[DFT (r2SCAN)] K2Na2OI2 (I4/mmm): formation energy = -1.49 eV/atom
[DFT (PBEsol)] HfZr3O8 (Pmm2): formation energy = -3.57 eV/atom
[DFT (PBE)] wurtzite zinc selenide, +1% (0001) biaxial strain: energy relative to the unstrained cell = 1.498 meV/atom, mean in-plane stress, positive in tension = 1.147 GPa
[DFT (r2SCAN)] SnGeSi6 (Amm2), -0.8% [010] uniaxial strain: computed smallest direct gap = 0.615 eV
[DFT (PBE)] Cr3BGe (I4/mcm): magnetic moment = 0.00 μB/atom
[DFT (PBE)] ZnCdO2 (R3m): volume = 14.6 Å³/atom
[DFT (LDA)] Hg6S2Se3Te (P3m1): volume = 27.6 Å³/atom
[Stillinger-Weber (force field)] Zn2SSe (P3m1), +4.5% biaxial strain in the (0001) plane: energy relative to the unstrained cell = 34.90 meV/atom, mean in-plane stress, positive in tension = 5.774 GPa
[PET-OMat-S (machine-learned potential)] TiSnS4, sheet, -1% biaxial strain in its plane: energy relative to the unstrained cell = 1.942 meV/atom, mean in-plane stress, positive in tension = -0.854 N/m
[optB88-vdW] TaLaN2O (Fmmm): computed band gap = 0.65 eV [observed: TaLaN2O (perovskite): optical gap = 2.0 eV (powder, from absorption onset wavelength, diffuse reflectance)]
[PET-MAD-S 1.6 (machine-learned potential)] CaAg3 (I4/mmm): volume = 20.3 Å³/atom
[DFT (LDA)] HfNb2N3 (P-3m1): density of states within about 0.2 eV of the Fermi level = 0.417 states/eV per atom